DFT results

When the SrF⁻ + F dissociation channel of isolated SrF2⁻ is calculated with ωB97M-V//ωB97X-D3(BJ) (remark: not checked against measurements), the 0 K dissociation energy is 5.62 eV. When the gas-phase dissociation InH(NEtMe)⁻ → InH + NEtMe⁻ is calculated with ωB97M-V//ωB97X-D3(BJ) (remark: not checked against measurements), the 0 K dissociation energy is 2.13 eV.